Calculated properties

Q: What does r2SCAN on HSE06 geometries give for a substitutional vanadium impurity at the hafnium site in m-HfO2 (charge +2, spin 1/2, about C1 symmetry, nucleus: V with 6 O at 1.73 to 2.25 Å, part of the defect, 2.85 Å from the atom with the most spin) (remark: a lower, rearranged state exists)?
A: The net spin on the atom (in its Voronoi cell) is -0.015 electrons.

Task: estimate the r2SCAN on HSE06 geometries result for a nearest-neighbor Mg_Si–F_i pair in 4H-SiC (space group P63mc) (4H polytype, charge 0, spin 1/2, on the quasi-cubic site of Si, about Cs symmetry, nucleus: Si with 4 C at 1.86 to 1.93 Å and 1 Mg at 2.64 Å, 1.86 Å from the atom with the most spin).
Answer: net spin on the atom (in its Voronoi cell) 0.008 electrons